First-principles data

rev-vdW-DF2 gives the reaction MoCp(CO)2(NO)* + O* → MoCp(CO)(NO)* + CO2* on Mo(111) (remark: this method missed its lab check; a much lower path may exist; only an estimate, as no saddle converged) a transition-state energy relative to the separately adsorbed reactants of 2.69 eV.
RPBE//rev-vdW-DF2 predicts that the CCHCH2CCCH2CHC + O → CCHCH2CCCHCHC + OH reaction with all species adsorbed on Rh(211) has a transition-state energy relative to the separately adsorbed reactants of 1.03 eV.
rev-vdW-DF2 gives the surface reaction Ru(acac)2(ads) + O(ads) → Ru(CH3C(O)CHC(CH2)O)(acac)(ads) + OH(ads) on Ru(10-15) (acac: acetylacetonate) (remark: this method missed its lab check; the barrier may be too low, as DFT didn't follow the whole path) a transition-state energy relative to the separately adsorbed reactants of 1.54 eV.
r2SCAN+rVV10//rev-vdW-DF2 predicts that the CHCHCHCHCHO + O → CHCHCHCCHO + OH reaction with all species adsorbed on Ir(111) (remark: the same calculation in rev-vdW-DF2 missed its lab check) has a transition-state energy relative to the separately adsorbed reactants of 1.31 eV.